DFT results

PBEsol predicts that neutral Ge on the W site in WRu$_{3}$Ge$_{4}$ (space group R3) (pure-element reservoirs, 32-atom supercell) has a formation energy E$_{f}$ of 1.1 eV.